Calculated properties

an N-decorated As vacancy near the Al2O3 interface on the As-terminated In0.5Ga0.5As(001) surface (1.1 Å below the upper Al2O3/As-terminated In0.5Ga0.5As(001) interface (interface 1), in the In0.5Ga0.5As) was studied in DFT-HSE06 (remark: one site in one model), where its net spin moment (charge state 0) equals 0.00 μB, its length of the N atom's shortest bond, to Al (charge state 0) equals 1.848 Å and its intrinsic atomic orbital (IAO) charge of the N atom (charge state 0) equals -0.96 e.

Within rev-vdW-DF2, Ir(100) with adsorbed CCF3 is found to have a net Bader charge on the adsorbate of -0.58 e, a work function change on adsorption (one adsorbate per 1.19 nm²) of 0.28 eV and a highest harmonic wavenumber of the adsorbate of 1147 cm-1.

the reaction Al(iPr-amd)(CH3)2* → Al(iPr-amd)(CH3)* + CH3* on Al/Cu-terminated η2-CuAl(001) (axes b < c < a) (iPr-amd: N,N'-diisopropylacetamidinate) was studied in rev-vdW-DF2, where its Al-C distance in the transition state (breaking bond) equals 2.52 Å, its magnitude of the transition state's imaginary frequency (rigid slab) equals 40 cm-1, its net Bader charge on the adsorbate in the transition state equals -0.41 e and its zero-point correction to the forward barrier equals 0.02 eV.

Within transition-state theory on RPBE with PBEsol's prefactor, the isolated Co adatom on Zr(0001) at an A step (square microfacet) (remark: the same calculation in r2SCAN+rVV10 missed its lab check on barriers; the program warned about an electronic state; functionals disagree on its spin; the slab's magnetism may be an artefact; the prefactor is assumed, and may be tenfold off) is found to have a rate per path of descending the step by a hop (25 °C) of 3e+06 s⁻¹, a rate per path of descending the step by a hop (100 °C) of 5e+07 s⁻¹, a rate per path of descending the step by a hop (250 °C) of 1.2e+09 s⁻¹ and a rate per path of descending the step by a hop (400 °C) of 7e+09 s⁻¹.

Within DD-PBE0 on HSE06 geometries, Al on Ga's site next to Mn on Ga's site in wurtzite GaN (P63mc) (charge 0, spin 2, about Cs symmetry, nucleus: Al with 4 N at 1.87 to 1.90 Å, part of the defect, 3.2 Å from the atom with the most spin) (remark: the isotropic part lacks core polarization) is found to have an isotropic ²⁷Al hyperfine coupling a of 3.07 MHz and an axial ²⁷Al hyperfine coupling b (A∥ = a + 2b) of 0.58 MHz.

An O atom (of a hydroxyl; neighbours In at 2.10 Å (which has 6 O), Zn at 2.11 Å (4 O), Zn at 2.43 Å (5 O); H at 0.968 Å; 0.97 Å from the defect) at interstitial H (charge +1; as a hydroxyl; nearest metals Zn at 2.5 Å, In at 2.6 Å, Zn at 2.6 Å, Zn at 2.6 Å and In at 3.0 Å) in indium zinc oxide (amorphous, 1 In per 2 Zn) was studied in r²SCAN ΔSCF (remark: a learned potential made the glass; includes a lasting rearrangement of the glass; without the cell's charged background, about 0.2 eV higher per unit of positive charge), where its core-level O 1s binding-energy shift (relative to its element's mean in the defect-free film) equals 1.37 eV.

Within r²SCAN with HSE06 band edges, germanium at the gallium position in luzonite Ga0.75Al0.25As (alloy with ordered site occupancies) (remark: this method missed its lab check) is found to have a highest stable charge of 1 e and a lowest stable charge of 0.00 e.

Within DFT-HSE06, palladium at a substitutional site in diamond (carbon) (charge 0, spin 1, about C3v symmetry, nucleus: C with 4 C at 1.52 to 1.55 Å, 3.93 Å from the atom with the most spin, mean of 6 alike) is found to have a principal ¹³C hyperfine value (smallest in size) of 16.1 MHz, a principal ¹³C hyperfine value (middle in size) of 16.1 MHz, a principal ¹³C hyperfine value (largest in size) of 21.9 MHz and a core-polarization part of the isotropic ¹³C hyperfine coupling of -1.58 MHz.

Al/Mo co-substituted HfO2 (monoclinic, P21/c) with cation fractions of 6.25% and 3.12%, respectively (zero pressure, one Hf29Al2MoO64 SQS) was studied in r²SCAN+rVV10, where its mean Born effective charge of Al equals 3.46 e, its mean Born effective charge of Hf equals 5.14 e, its mean Born effective charge of Mo equals 6.15 e and its mean Born effective charge of O equals -2.53 e.

Within r²SCAN+rVV10, an O vacancy near the SiO2/polar-Al0.25Ga0.75N interfaces (3.0 Å into the amorphous SiO2 from interface 1, the metal face, (0001), of Al0.25Ga0.75N against SiO2, total charge 0, reaction: Si-Si + H2 → Si-H + H-Si) (remark: one path at one site in one model; not checked against measurements) is found to have an energy of the initial state relative to the neutral site alone and H2 in the gas of 0.56 eV, an energy of the transition state relative to the neutral site alone and H2 in the gas of 1.12 eV and an energy of the final state relative to the neutral site alone and H2 in the gas of -0.72 eV.

Within r²SCAN+rVV10, the reaction Sc* + 3 F* + 3 Si(CH3)3(OCH3)(g) → Sc vacancy + Sc(OCH3)3(g) + 3 SiF(CH3)3(g) at a top Sc atom (originally bonded to 6 F) on six-coordinated surface site of ScF3(100) (1.62 nm² surface cell) (remark: this method missed its lab check on which materials etch; includes a rearrangement of the surface; the vacancy's form may be peculiar to r2SCAN+rVV10) is found to have an overall reaction energy per atom removed of 4.55 eV.

Within DFT-r2SCAN, a defect pair of lanthanum at the aluminum position and magnesium at the aluminum position in α-aluminum(III) oxide (charge-state-specific ground-state geometry) (remark: the supercell may bias an open shell's anisotropy; not checked against measurements) is found to have a lowest principal value of the elastic dipole (positive if it expands the crystal) (charge 0) of 24.2 eV, a middle principal value of the elastic dipole (positive if it expands the crystal) (charge 0) of 36.8 eV and a highest principal value of the elastic dipole (positive if it expands the crystal) (charge 0) of 41.7 eV.

gaseous Zr(OiPr) (name: isopropoxozirconium) was studied in binary-encounter-Bethe (BEB) theory on G0W0 levels//ωB97X-D3(BJ) (remark: not checked against measurements), where its electron-impact ionization rate coefficient (Maxwellian electrons, kT = 2 eV) equals 3.9e-15 m³/s, its electron-impact ionization rate coefficient (Maxwellian electrons, kT = 3 eV) equals 1.5e-14 m³/s, its electron-impact ionization rate coefficient (Maxwellian electrons, kT = 5 eV) equals 5.2e-14 m³/s and its electron-impact ionization rate coefficient (Maxwellian electrons, kT = 10 eV) equals 1.7e-13 m³/s.

the reactant complex of the gas-phase abstraction MoO2(acac)2 + CH3 → MoO2(CH3C(O)CHC(CH2)O)(acac) + CH4 (doublet; acac: acetylacetonate) was studied in ωB97M-V//ωB97X-D3(BJ) (remark: not checked against measurements), where its enthalpy at 298 K relative to the separated reactants equals -7.2 kJ/mol.

Within r²SCAN ΔSCF on r²SCAN+rVV10 geometries, a C atom (bonded to H, 2 C and Ru; one of 5 alike) of intact adsorbed RuCp2 on clean Ru(0001) (θ = 0.99 nm⁻²) (remark: its lab check passed, but had no case like this; partly dissociated, with a bond stretched by over 18%; a charge-transfer final state, so the main line may lie higher) is found to have a core-level C 1s binding energy (from the Fermi level, calibrated to one measured line) of 284.82 eV.

the reaction SiH2Cl2* → SiHCl2* + H* on Si-terminated tetragonal WSi2(112) precovered with 14.5 F per nm² (1.24 nm² cell) was studied in optB88-vdW//rev-vdW-DF2 (remark: the same calculation in rev-vdW-DF2 missed its lab check on clean surfaces' barriers; the layer has a lower arrangement that the search missed; the surface itself rearranges; counts from the reactant's rearranged layer; may include a further rebuilding of the surface), where its energy of the transition state relative to the gas-phase reactant equals 1.01 eV and its energy of the transition state less that on the clean surface, both relative to the gas equals 1.14 eV.

Within DFT-r2SCAN, an O atom (bonded to 3 Ga at 1.85 to 1.88 Å) in amorphous InGaZnO_x (In/Ga/Zn molar ratio 1/4/1) (defect-free, melt-quenched sample 4) (remark: such values missed their lab check; a learned potential made the glass) is found to have a quadrupole coupling C_Q of ¹⁷O of 5.80 MHz and a field-gradient asymmetry η of 0.10.

Within LDA on r²SCAN+rVV10 geometries, a shorted capacitor of wurtzite AlN (0001) on Pt(111) and under Ti-ended TiN(111) (8 cation planes thick, fcc Pt and rock-salt TiN strained to fit the film, abrupt single-domain model, polarized toward the top interface) (remark: the same calculation in HSE06 missed its lab check; an electrode reconstructed) is found to have an electron barrier (interface that the polarization points away from) of 3.07 eV, an electron barrier (interface that the polarization points toward) of 2.24 eV, a hole barrier (interface that the polarization points away from) of 1.23 eV and a hole barrier (interface that the polarization points toward) of 2.05 eV.

Within DD-PBE0 on HSE06 geometries, Y on Ti's site next to Y on Ti's site in anatase TiO2 (I41/amd) (charge -1, spin 1/2, about C1 symmetry, nucleus: Ti with 6 O at 1.80 to 2.25 Å, 2.25 Å from the atom with the most spin) is found to have an isotropic ⁴⁷Ti hyperfine coupling a of 1.76 MHz, an axial ⁴⁷Ti hyperfine coupling b (A∥ = a + 2b) of -0.07 MHz, a quadrupole coupling eQVzz/h of ⁴⁷Ti of -35.4 MHz and a net spin on the atom (in its Voronoi cell) of -0.011 electrons.

Within LAK on r²SCAN geometries, an O atom (bonded to 2 In and 2 Zn; to 1 In and 2 Zn without the defect; 2.65 Å from the defect) at interstitial H (charge -1; as H on metal; nearest metals Zn at 1.6 Å, In at 2.0 Å, In at 2.7 Å, Zn at 2.7 Å and Zn at 2.8 Å) in indium zinc oxide (amorphous, 1 In per 1 Zn) (remark: such values missed their lab check; a learned potential made the glass; usually not the lowest form at this charge; includes a lasting rearrangement of the glass) is found to have a quadrupole coupling C_Q of ¹⁷O of 2.46 MHz.

Within DD-r²SCAN, Cl on C's site next to vanadium (V, which isn't a vacancy) on Si's site in 4H-SiC (P63mc) (in its lowest form at each charge) (remark: not checked against measurements) is found to have a lowest principal value of the elastic dipole (positive if it expands the crystal) (charge +2, Fermi level at the valence band top) of 4.6 eV, a middle principal value of the elastic dipole (positive if it expands the crystal) (charge +2, Fermi level at the valence band top) of 27.9 eV and a highest principal value of the elastic dipole (positive if it expands the crystal) (charge +2, Fermi level at the valence band top) of 27.9 eV.

Within r²SCAN+rVV10//rev-vdW-DF2, SiH2I2* → SiHI2* + H* over Si-terminated NbSi2(10-12) in the presence of 7.8 CH3O per nm² (surface cell area 1.53 nm²) (remark: not checked against measurements; the surface itself rearranges; it may split as it lands; includes a transfer of charge that depends on the cell, and is probably overstated) is found to have a reaction energy (each species adsorbed separately) of 0.54 eV.

the CH3C(CH3)O + O → CH3C(CH2)O + OH reaction with all species adsorbed on W(110) was studied in harmonic transition-state theory on RPBE//rev-vdW-DF2, where its log10 of the forward rate constant in s⁻¹ (200 °C, per site at unit coverages) equals -1.4, its log10 of the forward rate constant in s⁻¹ (300 °C, per site at unit coverages) equals 1.0, its log10 of the forward rate constant in s⁻¹ (400 °C, per site at unit coverages) equals 2.7 and its log10 of the backward rate constant in s⁻¹ (300 °C, per site at unit coverages) equals 6.8.

gaseous AlCl2(NC4H8) (name: dichloro(pyrrolidino)aluminium) was studied in binary-encounter-Bethe (BEB) theory on Hartree-Fock orbitals with an ωB97M-V threshold (remark: this method missed its lab check), where its peak total electron-impact ionization cross section equals 20.2 Å².

Within DFT-r2SCAN, In at the Mo/TiN coincidence phase boundary, (110) plane of Mo against the Ti-terminated (111) plane of TiN (1 solute per 0.98 nm², 14:13 surface unit cell match, twist angle 0.8°, TiN strain 0.2% and -2.7%) (remark: not checked against measurements; an idealized interface, with no sites tried inside the TiN) is found to have a free-surface segregation energy from a substitutional site in bulk Mo (negative if bound) (solute on the TiN fracture surface) of -1.49 eV.

Within DFT-r2SCAN, a Ga atom (bonded to 4 O; 2.83 Å from the defect) at an O vacancy (charge 0; the missing O was bonded to 1 In and 2 Ga; nearest metals Ga at 1.8 Å, In at 1.8 Å, Ga at 2.8 Å, Ga at 3.3 Å and Zn at 3.3 Å) in amorphous InGaZnO_x (In/Ga/Zn molar ratio 1/3/2) (remark: not checked against measurements; a learned potential made the glass; with the core hole its sign may differ) is found to have an initial-state Ga 1s binding-energy shift (relative to its element's mean in the defect-free film) of 0.20 eV and an initial-state Ga 1s binding-energy shift (relative to the same atom without the defect) of -0.27 eV.

Ag on Ga's site in beta-Ga2O3 (C2/m) (charge +1, spin 1/2, on the Ga site with 6 O at a mean 2.00 Å, about C1 symmetry, nucleus: O with 3 Ga at 1.92 to 2.13 Å and 1 Ag at 2.04 Å, 2.7 Å from the atom with the most spin) was studied in DFT-HSE06, where its principal ¹⁷O hyperfine value (smallest in size) equals -6.44 MHz, its principal ¹⁷O hyperfine value (middle in size) equals -6.64 MHz, its principal ¹⁷O hyperfine value (largest in size) equals -28.5 MHz and its core-polarization part of the isotropic ¹⁷O hyperfine coupling equals 5.75 MHz.

Within r²SCAN on HSE06 geometries, tantalum at the hafnium position in ordered Hf0.5Zr0.5O2 (No. 7) (polar orthorhombic phase, Hf and Zr in alternate (001) planes, charge -1, spin 1, about C1 symmetry, nucleus: Zr with 7 O at 2.05 to 2.33 Å, 3.36 Å from the atom with the most spin) (remark: hardly checked against measurements for such a metal; the isotropic part lacks core polarization; in a test radical the isotropic part was over 25% off the all-electron value) is found to have an axial ⁹¹Zr hyperfine coupling b (A∥ = a + 2b) of -0.51 MHz.

R3m InGaZnO4 with 25% of the Zn atoms replaced by Sn (3.1×10²¹ cm⁻³) (crystal with separate Ga and Zn layers, neutral dopants in a periodic supercell, undoped r2SCAN lattice parameters, Cs site symmetry, without SOC) was studied in HSE06 on r²SCAN geometries (remark: not checked against measurements; the host is distorted throughout the cell; another form is close in energy, and other methods may prefer it; one dopant per cell can't show mixed charge states), where its number of free carriers per dopant in the host's bands equals 0.00.

One impact of a neutral 50 eV Ar atom on bare Mo(110) (incident at 55° from the normal, on a line that passes 1.26 Å from Mo at the top and 1.00 Å from Mo at the top, slab at 0 K, depths below the host's highest atom, negative above it) was studied in r²SCAN molecular dynamics (remark: one trajectory, not a mean), where its kinetic energy of the projectile (at 0.8 fs) equals 50.03 eV, its kinetic energy of the projectile (at 5 fs) equals 50.02 eV, its kinetic energy of the projectile (at 9.2 fs) equals 49.98 eV, its kinetic energy of the projectile (at 13.4 fs) equals 49.87 eV, its kinetic energy of the projectile (at 17.6 fs) equals 49.55 eV and its kinetic energy of the projectile (at 21.8 fs) equals 48.94 eV.

Within DFT-PBEsol, Na/Ta co-doped BaTiO3 perovskite (2 Na replacing Ba and 2 Ta replacing Ti per 8 f.u.) (one fully relaxed SQS supercell, Cm symmetry, apc ≤ bpc ≤ cpc) (remark: not checked against measurements; includes local shifts around the defects) is found to have a mean polar displacement of Ti along a of 0.079 Å, a mean polar displacement of Ti along b of 0.079 Å and a mean polar displacement of Ti along c of 0.145 Å.

Within HSE06 on r²SCAN geometries, a Ga atom (bonded to 4 O at 1.83 to 1.97 Å) in amorphous InGaZnO_x (In/Ga/Zn molar ratio 3/1/1) (defect-free, melt-quenched sample 5) (remark: such values missed their lab check; a learned potential made the glass) is found to have a quadrupole coupling C_Q of ⁷¹Ga of 23.7 MHz.